amorphous multicomponent oxide with In, Ga and Zn cations in a mole ratio of 1:1:2, Ga atom (neighbours O at 1.82, 1.85 and 1.89 Å; H at 1.56 Å; nearest metal Ga at 2.97 Å; 1.56 Å from the defect) at interstitial H (charge -1; as H on metal; nearest metals Ga at 1.6 Å, Zn at 2.1 Å, Ga at 2.6 Å, Zn at 2.7 Å and Ga at 3.1 Å) | r²SCAN ΔSCF (remark: not checked against measurements; a learned potential made the glass; usually not the lowest form at this charge; without the cell's charged background, about 0.2 eV higher per unit of positive charge) | Ga 2p XPS binding energy shift vs. the mean over Ga atoms in the defect-free film -0.22 eV
bixbyite In2O3 (Ia-3), defect pair of a gallium-for-indium substitution and a carbon-for-oxygen substitution, charge +2, on the In site with 6 O at 2.13 to 2.23 Å, atom: Ga with 3 O at 1.87 to 1.89 Å and 1 C at 1.90 Å, part of the defect | HSE06 ΔSCF on r²SCAN geometries (remark: such values missed their lab check, which had only other elements; less sure, as charge may have moved towards the hole) | Ga 2p core-level binding energy shift relative to substitutional Ga on the In site in charge state 0 0.60 eV
amorphous InGaZnO4 (a-InGaZnO4), Ga atom (with a share of the trapped electrons; neighbours O at 1.89, 1.90 and 1.95 Å; nearest metal Zn at 2.42 Å; 1.75 Å from the defect) at an O vacancy (charge 0; the missing O was bonded to 1 In, 1 Ga and 1 Zn; nearest metals Zn at 1.7 Å, Ga at 1.7 Å, In at 2.5 Å, Ga at 2.6 Å and In at 2.9 Å) | r²SCAN ΔSCF (remark: not checked against measurements; a learned potential made the glass; includes a lasting rearrangement of the glass) | Ga 2p XPS binding energy shift vs. the mean over Ga atoms in the defect-free film -0.90 eV
amorphous In-Ga oxide (In:Ga = 2:1), Ga atom (with a share of the trapped electrons; neighbours O at 1.86, 1.91 and 1.96 Å; nearest metal In at 3.05 Å; 1.78 Å from the defect) at an O vacancy (charge 0; the missing O was bonded to 1 In and 2 Ga; nearest metals In at 1.7 Å, Ga at 1.8 Å, Ga at 2.5 Å, Ga at 3.3 Å and In at 3.4 Å) | r²SCAN ΔSCF (remark: not checked against measurements; a learned potential made the glass; includes a lasting rearrangement of the glass) | Ga 2p XPS binding energy shift vs. the mean over Ga atoms in the defect-free film -0.62 eV
Al2O3/In0.5Ga0.5As(110), Ga atom (bonded to 3 As at 2.43 to 2.46 Å; 0.0 Å from the defect's centre; 1.3 Å into the In0.5Ga0.5As from the interface) at a Ga dangling bond (backed by three As) (charge +1; 1.3 Å into the In0.5Ga0.5As from the interface) in a stack | r²SCAN ΔSCF on HSE06 geometries (remark: atoms' shifts narrowly missed their lab check; one small model of the interface; the alloy is an ordered stand-in) | Ga 2p binding energy shift with respect to the same atom without the defect 1.12 eV
amorphous multicomponent oxide with In, Ga and Zn cations in a mole ratio of 1:2:1, Ga atom (neighbours O at 1.85, 1.92, 1.93 and 2.03 Å; H at 1.67 Å; nearest metal Zn at 2.84 Å; 1.67 Å from the defect) at interstitial H (charge -1; as H on metal; nearest metals Ga at 1.7 Å, Zn at 1.7 Å, Ga at 2.5 Å, Zn at 2.7 Å and Ga at 3.0 Å) | HSE06 ΔSCF on r²SCAN geometries (remark: not checked against measurements; a learned potential made the glass; usually not the lowest form at this charge; includes a lasting rearrangement of the glass; without the cell's charged background, about 0.2 eV higher per unit of positive charge) | Ga 2p XPS binding energy shift vs. the mean over Ga atoms in the defect-free film 0.13 eV
amorphous multicomponent oxide with In, Ga and Zn cations in a mole ratio of 1:4:1, Ga atom (with a share of the trapped electrons; neighbours O at 1.87, 1.89 and 2.08 Å; nearest metal Ga at 2.52 Å; 1.71 Å from the defect) at an O vacancy (charge 0; the missing O was bonded to 3 Ga; nearest metals Ga at 1.6 Å, Ga at 1.7 Å, Ga at 2.4 Å, Ga at 2.8 Å and Ga at 3.2 Å) | r²SCAN ΔSCF (remark: not checked against measurements; a learned potential made the glass) | Ga 2p XPS binding energy shift vs. the mean over Ga atoms in the defect-free film -0.18 eV
rutile GeO2 (P42/mnm), Ga on Ge's site next to a vacancy of O, charge +1, atom: Ga with 5 O at 1.83 to 1.93 Å, part of the defect | r²SCAN ΔSCF (remark: such values missed their lab check, which had only other elements) | Ga 2p core-level binding energy shift relative to substitutional Ga on the Ge site in charge state -1 1.22 eV | initial-state term of ΔEB(Ga 2p) (reference: Ga on the Ge site, defect charge -1) 1.31 eV | core-hole screening contribution to the Ga 2p binding-energy shift with respect to substitutional Ga_Ge with charge -1 -0.09 eV
amorphous Ga2O3, Ga atom (with a share of the trapped electrons; neighbours O at 1.81, 1.91 and 1.96 Å; nearest metal Ga at 2.48 Å; 1.55 Å from the defect) at an O vacancy (charge 0; the missing O was bonded to 4 Ga; nearest metals Ga at 1.5 Å, Ga at 1.8 Å, Ga at 2.3 Å, Ga at 2.3 Å and Ga at 3.4 Å) | HSE06 ΔSCF on r²SCAN geometries (remark: not checked against measurements; a learned potential made the glass) | Ga 2p XPS binding energy shift vs. the mean over Ga atoms in the defect-free film -0.89 eV
GaN with Si3N4 films on its polar faces, Ga atom (bonded to 1 H at 1.61 Å and 3 N at 1.95 to 1.97 Å; 0.6 Å into the GaN from the interface at the Ga face (0001) of GaN) in a stack | HSE06 ΔSCF (remark: atoms' shifts narrowly missed their lab check; one small model of the interface) | Ga 2p binding energy shift relative to the average inside the GaN layer -0.07 eV
amorphous multicomponent oxide with In, Ga and Zn cations in a mole ratio of 5:1:6, Ga atom (with a share of the trapped electrons; neighbours O at 1.85, 1.87 and 1.93 Å; nearest metal In at 2.70 Å; 1.64 Å from the defect) at an O vacancy (charge 0; the missing O was bonded to 2 In, 1 Ga and 1 Zn; nearest metals Ga at 1.6 Å, In at 1.8 Å, Zn at 2.3 Å, In at 2.7 Å and In at 3.5 Å) | LAK ΔSCF on r²SCAN geometries (remark: not checked against measurements; a learned potential made the glass) | Ga 2p XPS binding energy shift vs. the mean over Ga atoms in the defect-free film -0.55 eV
amorphous multicomponent oxide with In, Ga and Zn cations in a mole ratio of 2:1:2, Ga atom (neighbours O at 1.89, 1.89 and 1.90 Å; H at 1.57 Å; nearest metal Zn at 2.97 Å; 1.57 Å from the defect) at an O vacancy holding two H (charge +2; as one H on metal and a hydroxyl; the missing O was bonded to 3 In and 1 Ga; nearest metals Ga at 1.8 Å, In at 2.3 Å, In at 2.5 Å, In at 2.5 Å and Ga at 3.6 Å) | r²SCAN ΔSCF (remark: not checked against measurements; a learned potential made the glass; without the cell's charged background, about 0.2 eV higher per unit of positive charge) | Ga 2p XPS binding energy shift vs. the mean over Ga atoms in the defect-free film 0.33 eV
a-HfO2/a-InGaZnO4 stack, Ga atom (bonded to 5 O at 1.89 to 2.18 Å; 4.7 Å into the amorphous InGaZnO4 from the interface) in a stack | PBEsol ΔSCF on HSE06 geometries (remark: atoms' shifts narrowly missed their lab check; one small model of the interface) | Ga 2p CLS vs. mean BE inside a-InGaZnO4 0.06 eV | initial-state (IS) term of the Ga 2p core-level shift (CLS) with the mean line inside the amorphous InGaZnO4 taken as zero 0.07 eV | screening contribution to the Ga 2p binding energy shift relative to the average in the amorphous InGaZnO4 interior -0.01 eV
pseudomorphic In0.5Al0.5As/In0.5Ga0.5As(001), Ga atom (bonded to 4 As at 2.49 Å; 2.2 Å into the In0.5Ga0.5As from the interface) in a stack | HSE06 ΔSCF (remark: atoms' shifts narrowly missed their lab check; one small model of the interface; the alloy is an ordered stand-in) | Ga 2p binding energy shift relative to the average inside the In0.5Ga0.5As layer 0.02 eV
a-Al2O3/a-InGa3Zn2O8 stack, Ga atom (bonded to 4 O at 1.79 to 1.95 Å; 2.2 Å from the defect's centre; 0.4 Å into the amorphous InGa3Zn2O8 from the interface) at an O vacancy with added 2 H (charge +4; 1.1 Å into the amorphous Al2O3 from the interface) in a stack | PBEsol ΔSCF on HSE06 geometries (remark: atoms' shifts narrowly missed their lab check; one small model of the interface; includes a wider rearrangement of the stack; atoms move off their sites; the passivant doesn't stay bonded at the defect) | Ga 2p binding energy shift with respect to the same atom without the defect 0.90 eV | initial-state Ga 2p binding energy shift relative to the same atom in the defect-free structure 0.84 eV | final-state contribution to the Ga 2p core-level shift relative to the same atom without the defect 0.06 eV
amorphous multicomponent oxide with In, Ga and Zn cations in a mole ratio of 1:3:2, Ga atom (neighbours O at 1.83, 1.85, 1.97 and 2.23 Å; H at 1.56 Å; nearest metal Zn at 3.02 Å; 1.56 Å from the defect) at an O vacancy holding two H (charge 0; as two H on metals; the missing O was bonded to 2 Ga and 1 Zn; nearest metals Ga at 1.9 Å, Ga at 2.0 Å, Zn at 2.2 Å, Ga at 3.1 Å and Ga at 3.2 Å) | HSE06 ΔSCF on r²SCAN geometries (remark: not checked against measurements; a learned potential made the glass) | Ga 2p XPS binding energy shift vs. the mean over Ga atoms in the defect-free film -0.42 eV
a-Al2O3/a-In3GaZn2O8 stack, Ga atom (bonded to 4 O at 1.81 to 1.90 Å; 2.5 Å from the defect's centre; 3.3 Å into the amorphous In3GaZn2O8 from the interface) at an O vacancy (charge +2; 2.8 Å into the amorphous In3GaZn2O8 from the interface) in a stack | PBEsol ΔSCF on HSE06 geometries (remark: atoms' shifts narrowly missed their lab check; one small model of the interface; includes a wider rearrangement of the stack; atoms move off their sites) | Ga 2p BE shift (reference: mean peak position inside the amorphous In3GaZn2O8, defect absent) 0.26 eV | initial-state Ga 2p CLS vs. the mean line of the defect-free a-In3GaZn2O8 interior 0.32 eV | total minus initial-state Ga 2p BE shift, both measured from the mean line inside the amorphous In3GaZn2O8 with the defect absent -0.06 eV
amorphous In-Ga-Zn oxide (In:Ga:Zn = 5:1:3), Ga atom (neighbours O at 1.82, 1.83, 1.84 and 1.88 Å; nearest metal Ga at 3.09 Å), defect-free, quenched sample 1 | r²SCAN ΔSCF (remark: not checked against measurements; a learned potential made the glass) | Ga 2p XPS binding energy shift vs. the mean over Ga atoms in the defect-free film 0.34 eV
amorphous In-Ga oxide (In:Ga = 1:5), metal atom (of those within 4 Å) whose 1s level changes most at interstitial H (charge +1) | HSE06 ΔSCF on r²SCAN geometries (remark: not checked against measurements; a learned potential made the glass; without the cell's charged background, about 0.2 eV higher per unit of positive charge; some sites include a lasting rearrangement of the glass) | average Ga 2p chemical shift at 7 gallium sites from the mean gallium binding energy in the defect-free film 0.23 eV | lower end of the range of Ga 2p binding-energy shifts ΔEb at 7 Ga sites (zero at the Ga mean of the film without defects) -0.17 eV | maximum ΔEB(Ga 2p) over 7 Ga-occupied sites, referenced to the mean for Ga in the defect-free film 0.70 eV | average Ga 2p binding energy shift of the 4 Ga atoms coordinated by 4 O, with respect to the Ga average in the defect-free film 0.21 eV | average Ga 2p binding energy shift of the 3 Ga atoms coordinated by 5 O, with respect to the Ga average in the defect-free film 0.25 eV
a-HfO2/a-InGa3Zn2O8 stack, Ga atom (bonded to 5 O at 1.89 to 2.03 Å; 2.1 Å from the defect's centre; 2.5 Å into the amorphous InGa3Zn2O8 from the interface) at an O vacancy (charge 0; 2.5 Å into the amorphous InGa3Zn2O8 from the interface) in a stack | PBEsol ΔSCF on HSE06 geometries (remark: atoms' shifts narrowly missed their lab check; one small model of the interface) | Ga 2p binding energy shift with respect to the same atom without the defect 0.25 eV | initial-state Ga 2p binding energy shift relative to the same atom in the defect-free structure 0.60 eV | final-state contribution to the Ga 2p core-level shift relative to the same atom without the defect -0.35 eV
a-Al2O3/a-InGaZnO4 stack, Ga atom (bonded to 4 O at 1.77 to 1.93 Å; 5.9 Å from the defect's centre; 2.2 Å into the amorphous InGaZnO4 from the interface) at C on O's site with added H (charge +3; 0.3 Å into the amorphous InGaZnO4 from the interface) in a stack | PBEsol ΔSCF on HSE06 geometries (remark: atoms' shifts narrowly missed their lab check; one small model of the interface; includes a wider rearrangement of the stack; atoms move off their sites; a lower structure may be missing) | Ga 2p binding energy shift with respect to the same atom without the defect 0.34 eV | initial-state Ga 2p binding energy shift relative to the same atom in the defect-free structure 0.50 eV | final-state contribution to the Ga 2p core-level shift relative to the same atom without the defect -0.16 eV
CuAu-type In0.5Ga0.5As, carbon-for-arsenic substitution, In and Ga in alternate (001) planes (the real alloy is mostly random), charge -1, atom: Ga with 1 C at 2.03 Å and 3 As at 2.54 to 2.57 Å, 2.0 Å from the defect | r²SCAN ΔSCF (remark: such values missed their lab check, which had only other elements; one k-point can split like atoms by about 0.3 eV) | Ga 2p core-electron binding energy shift (ΔCEBE) relative to the pristine lattice -0.36 eV | initial-state term of ΔEB(Ga 2p) (defective minus perfect crystal) -0.41 eV | ΔEB(Ga 2p) due to final-state effects (vs. the pristine host) 0.05 eV
a-GaZnO (Ga:Zn = 1:5), Ga atom (with a share of the trapped electrons; neighbours O at 1.81, 1.87 and 1.90 Å; nearest metal Zn at 2.40 Å; 4.15 Å from the defect) at interstitial H (charge -1; as a hydroxyl; nearest metals Zn at 2.2 Å, Ga at 2.3 Å, Zn at 2.5 Å, Zn at 2.6 Å and Zn at 2.7 Å) | r²SCAN ΔSCF (remark: not checked against measurements; a learned potential made the glass; metals trap two of the electrons, and in HSE06 such forms are almost never as stable as charge +1; includes a lasting rearrangement of the glass; without the cell's charged background, about 0.2 eV higher per unit of positive charge) | Ga 2p XPS binding energy shift vs. the mean over Ga atoms in the defect-free film -1.02 eV
amorphous In-Ga-Zn oxide (In:Ga:Zn = 4:2:3), Ga atom (neighbours O at 1.89, 1.91, 1.93, 1.98 and 2.08 Å; nearest metal Zn at 2.85 Å; 3.33 Å from the defect) at interstitial H (charge +1; as a hydroxyl; nearest metals Ga at 2.4 Å, Zn at 2.5 Å, In at 2.5 Å, Zn at 2.7 Å and In at 2.7 Å) | r²SCAN ΔSCF (remark: not checked against measurements; a learned potential made the glass; without the cell's charged background, about 0.2 eV higher per unit of positive charge) | Ga 2p XPS binding energy shift vs. the mean over Ga atoms in the defect-free film 0.46 eV
amorphous multicomponent oxide with In, Ga and Zn cations in a mole ratio of 3:1:2, Ga atom (neighbours O at 1.82, 1.87 and 1.88 Å; H at 1.56 Å; nearest metal Zn at 2.91 Å; 1.56 Å from the defect) at interstitial H (charge -1; as H on metal; nearest metals Ga at 1.6 Å, Zn at 2.1 Å, In at 3.1 Å, Zn at 3.2 Å and In at 3.3 Å) | HSE06 ΔSCF on r²SCAN geometries (remark: not checked against measurements; a learned potential made the glass; usually not the lowest form at this charge; includes a lasting rearrangement of the glass; without the cell's charged background, about 0.2 eV higher per unit of positive charge) | Ga 2p XPS binding energy shift vs. the mean over Ga atoms in the defect-free film -0.24 eV
amorphous SiO2 film on a β-Ga2O3(-201) substrate, Ga atom (bonded to 5 O at 1.82 to 2.16 Å; 0.4 Å into the β-Ga2O3 from the interface) in a stack | r²SCAN ΔSCF on HSE06 geometries (remark: atoms' shifts narrowly missed their lab check; one small model of the interface) | shift in the gallium 2p binding energy from its average in the interior of the beta-Ga2O3 -0.48 eV
pseudomorphic In0.5Ga0.5P/GaAs(001), Ga atom (bonded to 4 P at 2.39 Å; 7.8 Å into the In0.5Ga0.5P from the interface) in a stack | PBEsol ΔSCF on HSE06 geometries (remark: atoms' shifts narrowly missed their lab check; one small model of the interface; the alloy is an ordered stand-in; includes this model's interface dipole) | Ga 2p binding energy shift relative to the average inside the GaAs layer 0.15 eV | initial-state ΔBE(Ga 2p) vs. mean line in the GaAs interior 0.05 eV | electronic relaxation contribution to the Ga 2p BE shift from the average over interior gallium atoms of the GaAs 0.10 eV
GaAs, defect pair of a missing gallium atom and a missing arsenic atom, charge -2, atom: Ga with 4 As at 2.41 to 2.48 Å, 3.9 Å from the defect | r²SCAN ΔSCF (remark: such values missed their lab check, which had only other elements; one k-point can split like atoms by about 0.3 eV) | Ga 2p core-electron binding energy shift (ΔCEBE) relative to the pristine lattice -0.71 eV | initial-state term of ΔEB(Ga 2p) (defective minus perfect crystal) -0.69 eV | ΔEB(Ga 2p) due to final-state effects (vs. the pristine host) -0.02 eV
a-GaZnO (Ga:Zn = 1:1), Ga atom (with a share of the trapped electrons; neighbours O at 1.86, 1.87 and 1.88 Å; nearest metal Ga at 2.51 Å; 1.59 Å from the defect) at an O vacancy (charge 0; the missing O was bonded to 2 Ga and 2 Zn; nearest metals Ga at 1.4 Å, Ga at 1.6 Å, Zn at 2.3 Å, Zn at 2.8 Å and Zn at 2.9 Å) | r²SCAN ΔSCF (remark: not checked against measurements; a learned potential made the glass) | Ga 2p XPS binding energy shift vs. the mean over Ga atoms in the defect-free film -0.44 eV
pseudomorphic Al0.25Ga0.75N/GaN(0001), Ga atom (bonded to 1 H at 1.84 Å and 4 N at 1.98 to 2.04 Å; bonded to the added H; 4.2 Å into the Al0.25Ga0.75N from the interface at the Ga face (0001) of GaN) (the lower in binding energy of 2 such) at interstitial H (charge -1; 4.8 Å into the Al0.25Ga0.75N from the interface at the Ga face (0001) of GaN) in a stack | HSE06 ΔSCF (remark: atoms' shifts narrowly missed their lab check; one small model of the interface; the alloy is an ordered stand-in) | Ga 2p binding energy shift with respect to the same atom without the defect -0.70 eV
amorphous multicomponent oxide with In, Ga and Zn cations in a mole ratio of 1:3:6, Ga atom (neighbours O at 1.82, 1.83 and 1.91 Å; H at 1.60 Å; nearest metal Zn at 2.97 Å; 1.6 Å from the defect) at interstitial H (charge -1; as H on metal; nearest metals Ga at 1.6 Å, Zn at 2.0 Å, Zn at 2.1 Å, Zn at 3.2 Å and Zn at 3.3 Å) | LAK ΔSCF on r²SCAN geometries (remark: not checked against measurements; a learned potential made the glass; usually not the lowest form at this charge; without the cell's charged background, about 0.2 eV higher per unit of positive charge) | Ga 2p XPS binding energy shift vs. the mean over Ga atoms in the defect-free film -0.15 eV
amorphous In-Ga oxide (In:Ga = 3:1), Ga atom (neighbours O at 1.87, 1.89 and 1.89 Å; H at 1.53 Å; nearest metal In at 3.00 Å; 1.53 Å from the defect) at interstitial H (charge -1; as H on metal; nearest metals Ga at 1.5 Å, In at 2.3 Å, In at 2.5 Å, In at 3.3 Å and Ga at 3.4 Å) | LAK ΔSCF on r²SCAN geometries (remark: not checked against measurements; a learned potential made the glass; usually not the lowest form at this charge; includes a lasting rearrangement of the glass; without the cell's charged background, about 0.2 eV higher per unit of positive charge) | Ga 2p XPS binding energy shift vs. the mean over Ga atoms in the defect-free film -0.36 eV